Th2AsO5F in P-1, triclinic
functional: r2SCAN, of the electrons alone, at long wavelengths
index of refraction: 1.921
linear birefringence: 0.119

CaBr2·H2O in Imm2, orthorhombic
functional: r2SCAN+rVV10
density ρ: 3.49 g/cm³
energy relative to competing phases: 8 meV per atom
crystal binding energy relative to isolated atoms: 3.82 eV atom⁻¹